First-principles data

| Compound | Space group | Case | Method | N(E) within ~0.4 eV of EF [states/eV per atom] |
|---|---|---|---|---|
| Nb₂O₆PbSr | Fm3̄m | - | r2SCAN+rVV10 | 0.292 |
| CNNbTa | P3m1 | Se replacing C, 1 in 9 | DFT (PBEsol) | 0.363 |
| C15 ZrZn2 | Fd-3m | neutral B interstitial, 24-atom cell | DFT (LDA) | 0.770 |
| Ag4Al | R-3m | In substituting for Ag (next to 9 Ag and 3 Al), 6.25% In | r2SCAN+D3(BJ) | 0.280 |